Simulation summary

[LDA] Ga3P3H2 (No. 160), 2D form, 1 layer: E_f = -0.23 eV per atom